majindeite (Mg2Mo3O8) by HSE (remark: doubtful: it includes the strain energy of another functional's geometry) => energy of formation -2.2 eV/atom
Rb2ZrBr3Cl3 (space group Fmm2) by LDA (remark: doubtful: it includes the strain energy of another functional's geometry) => energy of formation -2.0 eV/atom
magnesium cadmium telluride MgCd2Te3 (space group Cc) by rMS-RPBEl (remark: doubtful: it includes the strain energy of another functional's geometry) => energy of formation -0.6 eV/atom
CsAsH (space group C2/m) by PET-OMAD-S (machine-learned potential) => energy of formation -0.3 eV/atom
ordered Sn0.5Si0.1Ge0.4 (space group Cm) by AM05 (remark: doubtful: it includes the strain energy of another functional's geometry) => energy of formation 0.1 eV/atom
ordered MgZnSi0.5Ge0.5O4 (space group Cm) by GGA-PBEsol => energy of formation -2.1 eV/atom
tin silicide Sn11Si (space group C2) by GGA-PBEsol => energy of formation 0.1 eV/atom
Ag2SnSTe2 (space group Cmc21) by r²SCAN => energy of formation -0.2 eV/atom